When antisite C on the Si sublattice complexed with a vanadium-on-Si substitution in 4H-SiC [No. 186] (4H polytype, charge 0, spin 1/2, on the quasi-cubic site of Si and the quasi-cubic site of Si, about C1 symmetry, nucleus: C with 4 C at 1.62 to 1.67 Å, part of the defect, 3.07 Å from the atom with the most spin) is calculated with DD-PBE0 on HSE06 geometries, the isotropic ¹³C hyperfine coupling a is 26.3 MHz, the axial ¹³C hyperfine coupling b (A∥ = a + 2b) is 1.76 MHz and the net spin on the atom (in its Voronoi cell) is 0.015 electrons. When a substitutional Cd atom (Cd_C) in cubic diamond (C) (charge 0, spin 1, about C3v symmetry, nucleus: C with 4 C at 1.52 to 1.55 Å, 2.29 Å from the atom with the most spin, mean of 6 alike) is calculated with r²SCAN on HSE06 geometries (remark: in a test radical the isotropic part was over 25% off the all-electron value), the isotropic ¹³C hyperfine coupling a is 16.8 MHz and the axial ¹³C hyperfine coupling b (A∥ = a + 2b) is 2.43 MHz.